- clean (10-10)-oriented AlN surface, surface N atom (bonded to 4 Al, and to W of the adsorbate; 0.8 Å below the adsorbate-free surface's top heavy atom) beside reacted W(NtBu)2(NMe2)2 (split into C10H24N3W (on Al and N) and C2H6N (on Al)), at a coverage of 0.59/nm²: r2SCAN+rVV10 (remark: other products may be lower) shortest N–Al bond length 1.90 Å, length of the longest nitrogen–aluminum bond 1.97 Å, interatomic distance of the N-W bond (substrate to adsorbate) 2.69 Å
- low-cristobalite SiO₂(101) (single-silanol coverage: 4.9 nm⁻²), band of the Si-O stretch of O bonded to Hf and Si (mixed with the umbrella of SiH3 bonded to O; antisymmetric Hf-O stretch of O bonded to Hf and Si; the lower in wavenumber of 2 such; one mode per cell) at the reacting site after the step Hf-O-H* + SiH3(NiPr2) → Hf-O-SiH3* + HNiPr2 (earlier: HfCl4 binds at O-H and loses Cl as HCl, then H2O replaces the grafted group's Cl with OH, releasing HCl (three times)), A_cell = 1.6 nm²: PBEsol (remark: the product may have lower forms) mean length of the bonds involved in the stretch 1.633 Å
- amorphous Ga-Zn mixed oxide with a molar Ga-to-Zn ratio of 1:2, O atom (bonded to 2 Ga and 2 Zn at 1.86 to 2.40 Å), defect-free, melt-quenched sample 3: r2SCAN (remark: such values missed their lab check; a learned potential made the glass) C_Q (e²qQ/h) of ¹⁷O 3.42 MHz, EFG tensor asymmetry 0.41
- β-Ga₂O₃ [No. 12], Sn substitutional on Ga complexed with a Zn substitutional on Ga (Sn(Ga)–Zn(Ga)), charge +1, spin 1/2, on the Ga site with 4 O at a mean 1.84 Å and the Ga site with 6 O at a mean 2.00 Å, about Cs symmetry, nucleus: O with 1 Zn at 2.02 Å and 2 Ga at 2.05 Å, with the most spin: r2SCAN on HSE06 geometries (remark: in a test radical the isotropic part was over 25% off the all-electron value) ¹⁷O isotropic hyperfine coupling constant -93.3 MHz, ¹⁷O anisotropic HFCC A_aniso (A∥ = A_iso + 2A_aniso) -112 MHz
- MgO, Cd substitutional on Mg (Cd(Mg)), spin state with total moment 1 μB for defect charge +1 and 0 μB for defect charge 0: HISS + one-dimensional multiphonon theory with HSE06 coupling (remark: such values missed their lab check badly, and real capture can be far faster) direct nonradiative multiphonon hole capture cross section at room temperature, initial charge state 0 1.9e-17 cm²
- reaction Rh(C2H4)2(Cp)* + H* → Rh(C2H4)2* + CpH* on Rh(100): harmonic transition-state theory on optB88-vdW//rev-vdW-DF2 (remark: the same calculation in rev-vdW-DF2 missed its lab check on barriers; an adsorbate's ring lies on the surface, and has nearly left its metal; the path may rise further; the barrier may be far too high, as the path may not begin at the reactant's lowest pose; only an estimate, as no saddle converged) log₁₀(k1/s⁻¹), forward step, per site with θ = 1 for each adsorbed reactant, T = 200 °C 2.2, log₁₀(k1/s⁻¹), forward step, per site with θ = 1 for each adsorbed reactant, T = 300 °C 4.0, log₁₀(k1/s⁻¹), forward step, per site with θ = 1 for each adsorbed reactant, T = 400 °C 5.3
- missing O atom near the interface of an Al₂SiO₅ film on GaN(0001), 4.0 Å into a-Al₂SiO₅ from interface 1, Ga-face GaN(0001)/a-Al₂SiO₅, site bonded to 2 Al and 1 Si: HISS (remark: one site in one model; a metastable level in HSE06; a nearby site is lower; a lower state of another sort isn't counted; includes a wider rearrangement of the stack; the same calculation in HSE06 missed its lab check) thermodynamic charge transition level ε(+1/0) referenced to the GaN valence band maximum 2.57 eV
- V_Ga near the interface of SiO₂ on polar Al₀.₂₅Ga₀.₇₅N surfaces, 1.2 Å deep in Al₀.₂₅Ga₀.₇₅N from interface 2, the N-polar (000-1) face of Al₀.₂₅Ga₀.₇₅N in contact with SiO₂, 4-fold N coordinated: HSE06 (remark: one site in one model; the defect moves or rebonds away from this site; includes a wider rearrangement of the stack; not converged with the cell's size; this method missed its lab check) effective Hubbard correlation energy U of the defect at charge +3 0.78 eV, effective Hubbard correlation energy U of the defect at charge +2 0.83 eV, effective Hubbard correlation energy U of the defect at charge 0 0.01 eV, effective Hubbard correlation energy U of the defect at charge -1 -0.15 eV
- additional beryllium atom in the amorphous Ni₆₀Nb₄₀ matrix, geometry-optimized from the largest cavities, site average: RPBE on r2SCAN geometries (remark: not checked against measurements; a learned potential made the glass; other atoms move most in some hops) solution energy at the transition state of the lowest-barrier hop (bulk Be reference) 0.70 eV
- pristine (001) facet of m-HfO₂, O atom (in C6H15O3Si; bonded to C and Si, and to Hf of the surface; O-C 1.49 Å, O-Si 1.70 Å, O-surface Hf 2.26 Å) of reacted Si(OEt)4 (split into C6H15O3Si (on Hf and O) and C2H5O (on Hf)), at a coverage of 0.95/nm²: HSE06 ΔSCF on r2SCAN+rVV10 geometries (remark: its lab check passed, but had no case like this; the surface is metastable, as it has a lower form; other products may be lower) binding energy Eb of the oxygen 1s level with respect to the vacuum level of the surface without adsorbates (calibrated to one measured line) 539.47 eV, O 1s binding energy shift relative to the substrate peak 3.42 eV
- AlSb (F-43m) with Se on 1.56% of the Sb sites (2.7×10²⁰ cm⁻³), periodic array of neutral dopants, at the undoped r2SCAN+rVV10 lattice, no spin-orbit coupling: LAK on r2SCAN geometries (remark: not checked against measurements; its carriers are neither clearly free nor bound; the conduction band edge is ill-defined) energy shift on doping of the lowest component of the split conduction band minimum -0.094 eV, spectral weight of the lowest CBM-derived level 47 %, change in energy on doping of the second-lowest level arising from the conduction band edge splitting 0.058 eV, spectral weight of the second-lowest level formed by splitting of the conduction band edge Ec 51 %
- the aqueous cleavage of the Si-H bond of Si(SiH3)2(OH)-H (a cluster model of silicon) by OH⁻, 3 further explicit waters, etchant at 1 mol/L, associative path: r2SCAN-D4/SMD//B3LYP-D4 (remark: this method missed its lab check) ΔG for forming the first intermediate, an adduct, from the separate reactants at 25 °C 16.6 kJ mol⁻¹, Gibbs free energy change at 25 °C from the separated reactants to the second intermediate, with the bond broken and a new group bonded to the central atom 16.7 kJ mol⁻¹